DFT results

compound	space group	system	method	D(E) averaged from about 0.2 eV below to about 0.2 eV above E<sub>F</sub> [states/eV per atom]
Au<sub>4</sub>Si	C222<sub>1</sub>	(001) surface, thickness t = 3.9 Å	DFT-PBEsol	0.281
Ti5Sb3	-	(101) film, about 7 Å thick	DFT (r2SCAN)	0.937